Simulation summary

[r2SCAN meta-GGA] La5Al2Ge2 (Cmce, #64): 4s orbital population per Ge atom (occupied states) = 1.4, occupied Ge 4s band center relative to the Fermi level = -7.49 eV, 4p orbital population per Ge atom (occupied states) = 3.0, occupied Ge 4p band center relative to the Fermi level = -1.29 eV